Computed values

r2SCAN with HSE06's shift predicts that a-Hf–Al–O (26.4 at.% Hf, 8.3 at.% Al and 65.3 at.% O) (remark: a learned potential made the glass) has a calculated optical band gap (Tauc) of 5.47 eV and a refractive index (633 nm) of 2.007.
r2SCAN with HSE06's shift gives a-Si–La–Ti–O (19.3 at.% Si, 14.3 at.% La, 2.1 at.% Ti and 64.3 at.% O) (remark: a learned potential made the glass) a calculated optical band gap (Tauc) of 5.29 eV and a refractive index (633 nm) of 1.799.
r2SCAN with HSE06's shift predicts that a-Ta–Ti–La–O (15.9 at.% Ta, 9.5 at.% Ti, 6.3 at.% La and 68.3 at.% O) (remark: a learned potential made the glass) has a calculated optical band gap (Tauc) of 4.29 eV and a refractive index (633 nm) of 2.193.
r2SCAN with HSE06's shift predicts that a-Hf–Nb–O (19.1 at.% Hf, 12.2 at.% Nb and 68.7 at.% O) (remark: a learned potential made the glass) has a calculated optical band gap (Tauc) of 4.21 eV and a refractive index (633 nm) of 2.143.
r2SCAN with HSE06's shift gives a-Hf–Al–O (27.9 at.% Hf, 6.5 at.% Al and 65.6 at.% O) (remark: a learned potential made the glass) a calculated optical band gap (Tauc) of 5.47 eV and a refractive index (633 nm) of 2.049.
r2SCAN with HSE06's shift gives amorphous Ge50P15S35 (remark: a learned potential made the glass; this method failed a lab check: Tauc gap, between like materials) a calculated optical band gap (Tauc) of 0.532 eV.
r2SCAN with HSE06's shift predicts that a-GeAsTeSe (atomic ratio Ge:As:Te:Se = 15:20:20:45) (remark: a learned potential made the glass; this method failed a lab check: Tauc gap, between like materials) has a calculated optical band gap (Tauc) of 1.29 eV.
r2SCAN with HSE06's shift predicts that a-Al–Si–O–N (20 at.% Al, 20 at.% Si, 39.6 at.% O and 20.4 at.% N) (remark: a learned potential made the glass) has a calculated optical band gap (Tauc) of 5.47 eV and a refractive index (633 nm) of 1.753.